- amorphous HfO2 with 6.7 F per nm², surface Hf atom (bonded to 5 O and F, and to Cl of the adsorbate; 3.3 Å below the adsorbate-free surface's top heavy atom) beside intact adsorbed BCl3, coverage 0.84 per nm²: r2SCAN ΔSCF on r2SCAN+rVV10 geometries (remark: its lab check passed, but had no case like this; one small patch, and a learned potential made the glass; the surface is metastable, as it has a lower form; less sure for a transition metal in a compound) Hf 4f7/2 chemical shift referenced to the substrate's own Hf 4f7/2 line 0.84 eV, Hf 4f7/2 initial-state shift vs. the substrate line 0.79 eV, final-state (screening) contribution to the Hf 4f7/2 binding energy shift from the substrate line 0.05 eV